DFT results

Task: estimate the HSE result for Li₈SiO₆ (octalithium silicate) (P6₃cm).
Answer: calculated band gap Eg 6.49 eV

Task: estimate the r²SCAN result for intermetallic LaCuAl₆(001) surface (P4/mmm).
Answer: work function φ 3.26 eV

Q: What does r²SCAN give for intermetallic NbPd₅Ag₂ (I4/mmm)?
A: The cell volume per atom is 15.7 Å3/atom.

Q: What does r²SCAN give for AlSiCN (Pmn2₁)?
A: The ρ_calc is 3.25 g/cm³ and the ΔE vs. competing phases is 50 meV/atom.